amorphous In-Ga-Zn oxide (In:Ga:Zn = 5:1:6), Zn atom (bonded to 5 O; 3.81 Å from the defect) at an O vacancy (charge +2; the missing O was bonded to 4 In; nearest metals In at 1.7 Å, In at 2.1 Å, In at 2.3 Å, In at 2.5 Å and Zn at 3.2 Å)
functional: HSE06 on r2SCAN geometries
remark: such values missed their lab check; a learned potential made the glass; includes a lasting rearrangement of the glass
quadrupole coupling C_Q of ⁶⁷Zn: -11.8 MHz

hydroxylated α-cristobalite SiO₂(101) (4.9 OH/nm², single silanols), etch step (*O)3HfF + HF(g) → (*O)2HfF2···*OH (HF adding across the Hf-O back bond; Hf in place of the reacting Si atom), simulation box with 1.63 nm² in-plane area
functional: r2SCAN+rVV10
remark: this method missed its lab check on barriers; a lower path may exist
activation barrier (from the adsorbed state): 0.39 eV
transition-state energy (relative to the separated reactants): -0.56 eV
reverse barrier: 0.41 eV

MoBr on Mo(110) with 23.2 preadsorbed B atoms per nm², slab area 1.12 × 10⁻¹⁴ cm² per cell
functional: rev-vdW-DF2
net Bader charge on the adsorbate: 0.67 e
work function change on adsorption: -0.25 eV
highest harmonic wavenumber of the adsorbate: 356 cm-1

pristine NiSi(010) in the Pnma setting with b as the smallest lattice parameter, C atom (in C4H10AlO; bonded to 3 H and Al) of reacted AlMe2(OiPr) (split into C4H10AlO (on Ni and Si) and CH3 (on Si)), coverage = 0.44/nm2
functional: PBEsol ΔSCF on r2SCAN+rVV10 geometries
remark: its lab check passed, but had no case like this; the thin slab distorts; the surface is metastable, as it has a lower form; other products may be lower
core-level C 1s binding energy (from the Fermi level, calibrated to one measured line): 283.43 eV

hexagonal SnNi₃, r2SCAN-relaxed structure
functional: LAK + Boltzmann transport with a constant relaxation time
remark: the same calculation in r2SCAN missed its lab check on Hall coefficients for a constant mean free path; the mean Hall coefficient's sign depends on the scattering that is assumed; so anisotropic that a polycrystal's value can lie far from the mean
ordinary weak-field Hall coefficient at 295 K (negative if electron-like) (field along a): 0.240 ×10⁻¹⁰ m³/C
ordinary weak-field Hall coefficient at 295 K (negative if electron-like) (field along c): -1.45 ×10⁻¹⁰ m³/C
ordinary weak-field Hall coefficient at 295 K (negative if electron-like) (averaged over directions): -0.323 ×10⁻¹⁰ m³/C

single S-for-Ti substitution 1.3 Å under the terminating Al plane of Al₃Ti(110), off-site relaxation of S
functional: rev-vdW-DF2
remark: metastable, as the impurity lies lower away from the site
height of S above the clean surface's top atoms: 0.41 Å
displacement of S from the lattice site: 1.97 Å
distance from S to the nearest Al: 2.32 Å
Bader charge of S: -1.53 e
largest displacement of a host atom: 0.32 Å

[Sr(C₃H₂O₄)(H₂O)₆](aq), square antiprismatic, singlet, ligand bound by 2 carboxyl O; ligand, in any protonation state: malonate
functional: B3LYP-D4/C-PCM with no outer waters
O-H bond length of the most positive H: 0.969 Å
zero-point energy: 510.0 kJ/mol
coordination number of Sr: 8

alpha-aluminium oxide (R3̄c, #167), substitutional Sb impurity at the Al site (Sb_Al), charge state +2
functional: DFT-PBEsol
on-site force constant of Sb (softest direction): 40.1 eV/Å²
on-site force constant of Sb (intermediate direction): 45.5 eV/Å²
on-site force constant of Sb (stiffest direction): 45.5 eV/Å²

amorphous-phase InGaZnO₄, O atom (bonded to 3 In; to 2 In and 1 Zn without the defect; 2.19 Å from the defect) at an O vacancy holding two H (charge +2; as one H on metal and a hydroxyl; the missing O was bonded to 3 In; nearest metals In at 2.0 Å, In at 2.1 Å, In at 2.3 Å, Zn at 3.1 Å and In at 3.2 Å)
functional: DFT (r2SCAN)
remark: such values missed their lab check; a learned potential made the glass
quadrupole coupling C_Q of ¹⁷O: 5.50 MHz
field-gradient asymmetry η: 0.41

CHCHCHCHCHO adsorbed on Ni(111)
functional: rev-vdW-DF2
shortest bond from adsorbate C to surface Ni: 1.93 Å
shortest bond from adsorbate O to surface Ni: 2.01 Å
longest C-C bond length within the adsorbate: 1.47 Å
C-O bond length within the adsorbate: 1.34 Å

fluorinated β-phase Ga₂O₃(010) with 11.6 F per square nanometre, reaction Ga* + NH3(g) → Ga(NH3)* at a top Ga atom (originally bonded to 3 F and 2 O), periodic surface cell, 1.37 nm² in area
functional: RPBE//r2SCAN+rVV10
remark: not checked against measurements; the surface is metastable, as it has a lower form
reaction energy of the ligand's uptake: -1.46 eV

Ir on Ti's site in amorphous Ti38B25N37, mean over sites
functional: RPBE on r2SCAN geometries
remark: not checked against measurements; a learned potential made the glass
substitution energy (against bulk Ir and bulk Ti): 2.86 eV

elementary step CH₃CCH* → CH₃CC* + H* on the Ru/Si-terminated (110) surface of RuSi in the CsCl structure type
functional: harmonic transition-state theory on RPBE//rev-vdW-DF2
log10 of the forward rate constant in s⁻¹ (200 °C): 5.0
log10 of the forward rate constant in s⁻¹ (300 °C): 6.5
log10 of the forward rate constant in s⁻¹ (400 °C): 7.6
log10 of the backward rate constant in s⁻¹ (300 °C, per site at unit coverages): 7.4
log10 of the reaction probability per collision from the gas (300 °C): -4.2

aqueous-phase cathodic half-reaction [Mn(OH)₂(H₂O)₄]⁺ + H⁺ + e⁻ → [Mn(OH)(H₂O)₅]⁺
functional: ωB97M-V/SMD//B3LYP-D4 with 12 explicit outer waters
remark: the method's mean absolute error on like measurements is 0.19 V
standard reduction potential vs SHE: 1.19 V

layered hexagonal (held flat) AlN with Er on 25% of the cation sites, stress-free, one quasi-random Al36Er12N48 cell
functional: DFT (r2SCAN)
remark: not checked against measurements
energy relative to the wurtzite phase: 234.7 meV per formula unit

tantalum metal (Im3̄m, #229), substitutional Mg (Mg_Ta)
functional: RPBE + defect scattering theory
residual resistivity in the dilute limit: 5.34 μΩ cm per at.%

Zn-Mo co-doped wurtzite GaN with 12.5% Zn and 4.17% Mo on the cation sites, stress-free, one Ga₄₀Zn₆Mo₂N₄₈ SQS, homogeneous ferroelectric reversal along the path through the layered-hexagonal nonpolar reference
functional: r2SCAN+rVV10
mean travel of the anions relative to the cations: 1.269 Å
effective charge of an anion over its travel: -2.99 e

bare (111)-oriented copper surface, ordered monolayer of the phosphonic acid C2H7O3P (R-PO(OH)2 → RPO3H* + ½ H2, R = ethyl), molecules packed at 3.64 per nm², 1 to a cell
functional: r2SCAN+rVV10 on rev-vdW-DF2 geometries
remark: this kind of calculation missed its lab check; such changes were mostly too negative
change in work function on coating: -1.07 eV

2D Ga₂Se₃ monolayer of the α-In₂Se₃ structure type, uniform polarization reversal at fixed lattice, starting with the fourfold metal below and sixfold above, s is the path length over all atoms
functional: r2SCAN+rVV10
remark: not checked against measurements
height of the middle anion above the metals' mean at s = 0.29 Å: 0.35 Å
height of the middle anion above the metals' mean at s = 0.68 Å: 0.31 Å
height of the middle anion above the metals' mean at s = 1.07 Å: 0.25 Å
height of the middle anion above the metals' mean at s = 1.43 Å: 0.17 Å
height of the middle anion above the metals' mean at s = 1.65 Å: 0.12 Å
height of the middle anion above the metals' mean at s = 1.98 Å: 0.05 Å

I atom transfer from adsorbed AlClI₂ to the Al-terminated Al₃Ta(110) surface, leaving AlClI*
functional: rev-vdW-DF2
remark: this method missed its lab check
activation barrier from the adsorbed reactant: 0.39 eV
energy of the transition state relative to the gas-phase reactant: -2.18 eV

Cl-terminated Si(100)-(2×1), one Cl per dimer atom, etch step (*Si)2(*SiCl)Si• + IF5(g) → (*Si)2(*SiCl)SiF + IF4(g) (the dangling bond taking F from IF5), periodic surface cell, 1.18 nm² in area
functional: r2SCAN+rVV10
Si-F distance at the transition state (a bond that the reaction forms): 2.38 Å
F-I distance at the transition state (a bond that the reaction breaks): 1.95 Å
lower bound on the transition state's imaginary frequency: 281 cm-1

titanium disilicide (Fddd, #70), substitutional Pd impurity at the Si site (Pd_Si), lattice parameters ordered a < b < c
functional: PBEsol + defect scattering theory
remark: not checked against measurements
residual resistivity in the dilute limit (averaged over directions): 31.5 μΩ cm per at.%

gaseous Al(CH3CH(CH3)O)(C2H5)2, 10 Pa diluted in 100 Pa N₂
functional: unimolecular rate theory on ωB97M-V//PBE0-D3(BJ)
remark: this method missed its lab check on main-group rates
log10 of the total one-step unimolecular decomposition rate in s⁻¹ (100 °C): -8.9
log10 of the total one-step unimolecular decomposition rate in s⁻¹ (200 °C): -4.2
log10 of the total one-step unimolecular decomposition rate in s⁻¹ (300 °C): -1.2
log10 of the total one-step unimolecular decomposition rate in s⁻¹ (400 °C): 1.0
temperature at which the total one-step unimolecular decomposition rate reaches 0.01 s⁻¹: 270 °C

wurtzite CoO(0001) with 5.7 bridging OH per nm² (a model of native cobalt oxide), reaction Ru(EtCp)2 → C14H17Ru* + H* (by C-H scission, and then H2O leaves to the gas; Ru(EtCp)2 = bis(ethylcyclopentadienyl)ruthenium) at a full inhibitor layer of acetic acid (bound by AcOH + OH* → C2H3O2* + H2O; 5.7 per nm²), less one molecule per cell,, 1.40 nm² of surface per supercell
functional: r2SCAN+rVV10
reacting H-O distance at the transition state: 1.21 Å
reacting C-Co distance at the transition state: 2.19 Å
reacting C-H distance at the transition state: 1.44 Å
reacting O-Co distance at the transition state: 2.93 Å